r2SCAN meta-GGA predicts that RbTl2CdF5 (Immm) has a me* of 0.63 m_e.

r2SCAN+rVV10 predicts that AgAlSiTe4 (I-4) has a me* of 0.48 m_e.

r2SCAN meta-GGA gives TaSbO4 (P-1) a me* of 2.40 m_e.

r2SCAN meta-GGA gives Bi2Ga4O9 (Pbam) a me* of 0.66 m_e.

r2SCAN meta-GGA gives Y2Ti4O11 (C2/c) a me* of 11.00 m_e.

r2SCAN+rVV10 gives CsLaTeBr2 (Cmcm) a me* of 0.44 m_e.

r2SCAN+rVV10 gives BaSrAg2Sb2 (P-3m1) a me* of 0.32 m_e.

r2SCAN+rVV10 predicts that C16H22O2 (P-1) has a me* of 8.70 m_e.

r2SCAN+rVV10 predicts that Cd5PoS4 (I-4m2) has a me* of 0.09 m_e.

r2SCAN+U+rVV10 gives Na2MnBr6 (P21/c) a me* of 1.80 m_e.

r2SCAN+rVV10 predicts that BaZrS3 (C2/m) has a me* of 0.32 m_e.

r2SCAN+rVV10 gives Cs2CuBr4 (cesium tetrabromocuprate(II)) (Pnma) a me* of 25.00 m_e.

r2SCAN meta-GGA predicts that Na8HfP4 (Fd-3m) has a me* of 0.63 m_e.

r2SCAN meta-GGA gives CuZnGaSe3 (Cm) a me* of 0.10 m_e.

r2SCAN+rVV10 gives NaCu2ZrCl8 (P-1) a me* of 5.20 m_e.

r2SCAN+rVV10 predicts that C34H24Cl2O6 (P-1) has a me* of 5.80 m_e.